{"compound": "ScSb", "space_group": "P6₃/mmc, no. 194", "method": "WC", "DOS within ~0.2 eV of EF [states/eV per atom]": 0.209}
{"compound": "Pb2CdS3", "space_group": "Immm", "system": "(001) surface, 12.1 Å film", "method": "DFT (r2SCAN)", "VBM depth below vacuum [eV]": 4.7}
{"compound": "MnP-type NiGe (110) surface", "system": "5.8 Å thin film", "method": "optB86b-vdW", "remark": "doubtful: it includes the strain energy of another functional's geometry", "surface energy [J/m2]": 1.8}
{"compound": "BeZnSn2As4", "space_group": "I-4", "system": "(100) surface, 8.6 Å film", "method": "DFT (PBEsol)", "conduction band minimum below the vacuum level [eV]": 4.3}
{"compound": "HfNi9Si2", "space_group": "P4/mmm", "method": "MVS", "DOS within ~0.4 eV of EF [states/eV per atom]": 0.575}
{"compound": "Rb₂Sb₂Al₂O₇ (10-10) surface", "space_group": "P-3m1, no. 164", "system": "14.8 Å thin film", "method": "DFT (r2SCAN)", "average nearest-neighbor distance [Å]": 1.963, "height difference between the highest and lowest nuclei in the film [Å]": 13.59, "shortest nearest-neighbor distance [Å]": 1.685}
{"compound": "LiNaPb2Br4Cl2", "space_group": "P1", "method": "hybrid DFT (HSE06)", "alloy formation enthalpy from the R3 parent compounds LiNaPb₂Cl₆ and LiNaPb₂Br₆ [meV/atom]": 3.808}
{"compound": "Cu₉Zn₂Ge", "space_group": "P4/mmm, no. 123", "system": "neutral B at an interstitial site (Bᵢ), supercell size: 48 atoms, reference: pure elements", "method": "vdW-DF3-opt2", "remark": "doubtful: it includes the strain energy of another functional's geometry", "formation enthalpy [eV]": 2.2}